DFT results

Within r2SCAN+rVV10, NdLa2Rb3S6 (C2/m) is found to have an enthalpy of formation of -2.17 eV atom⁻¹.
Within r2SCAN meta-GGA, Ag6PdMg5 (Immm) is found to have a mean atoms-in-molecules (AIM) charge on Mg of 1.55 e, a mean atoms-in-molecules (AIM) charge on Pd of -0.79 e and a mean atoms-in-molecules (AIM) charge on Ag of -1.16 e.
CoSnF4 (C2) was studied in r2SCAN+U, where its Co 3d PDOS per atom integrated over occupied states equals 7.1, its centroid of the occupied Co 3d PDOS (E_VBM = 0) equals -2.35 eV, its Sn 5s PDOS per atom integrated over occupied states equals 1.7, its centroid of the occupied Sn 5s PDOS (E_VBM = 0) equals -3.64 eV, its Sn 5p PDOS per atom integrated over occupied states equals 0.9 and its centroid of the occupied Sn 5p PDOS (E_VBM = 0) equals -3.78 eV.
Bi2Sc4SbSe (P2/m) was studied in r2SCAN+rVV10, where its imaginary dielectric function ε2 (interband only) at 3 eV equals 13 and its imaginary dielectric function ε2 (interband only) at 5 eV equals 7.8.
Ni6MnHf (P63/mmc) was studied in r2SCAN meta-GGA, where its net spin moment equals 0.70 μB/atom.
Zr12AgZn3 (P4/mmm) was studied in r2SCAN meta-GGA, where its electric field gradient Vzz at Ag equals 0.31 ×10²¹ V/m² and its electric field gradient asymmetry η at the silver nucleus equals 0.00.
Within r2SCAN+U, CrIn3F6 (P4/mnc) is found to have a density of states effective mass for electrons of 0.47 mₑ, a conduction band effective density of states Nc at room temperature of 8.2e+18 per cm³, an energy separation to the next conduction band of the same spin of 0.11 eV, a hole effective mass mp* of 2.0 mₑ, a density-of-states mass md* for holes of 2.1 mₑ and a Nv at room temperature of 7.8e+19 per cm³.
Within r2SCAN+rVV10, Bi2La4N (I4/mmm) is found to have a spectral reflectance R(λ) at 450 nm of 33 %, a spectral reflectance R(λ) at 550 nm of 35 %, a spectral reflectance R(λ) at 633 nm of 33 % and a spectral reflectance R(λ) at 650 nm of 32 %.
Within r2SCAN meta-GGA, Zn2AgK3F9 (P-3m1) is found to have a site-projected magnetic moment of Ag of 0.52 Bohr magnetons and a site-projected magnetic moment of Zn of 0.04 Bohr magnetons.
Within r2SCAN+rVV10, AlBa2NaP3 (C2/m) is found to have a minimum P–P interatomic distance of 2.24 angstrom, a minimum aluminum–phosphorus bond distance d_min of 2.36 angstrom, a minimum sodium–phosphorus bond distance d_min of 2.86 angstrom and a minimum barium–phosphorus bond distance d_min of 3.16 angstrom.
IrAsP (P21) was studied in r2SCAN meta-GGA, where its r2SCAN-calculated gap in the absence of spin-orbit effects equals 0.81 eV.
Au2CaSrGe2 (P-3m1) was studied in r2SCAN meta-GGA, where its unscreened plasma energy of the conduction electrons equals 4.32 eV, its lowest of the three principal unscreened plasma energies equals 2.52 eV, its lowest plasmon frequency equals 3.19 eV, its spectral width of the transmission window above the plasmon equals 0.00 eV, its −ε′/ε″ (633 nm) equals 0.37 and its opaque-surface solar absorptance α_sol equals 47 %.